DFT results

CsRb2AlS3 (C2/m) was studied in r2SCAN+rVV10, where its NN Al–S separation equals 2.23 Å, its NN Rb–S separation equals 3.25 Å and its NN Cs–S separation equals 3.40 Å.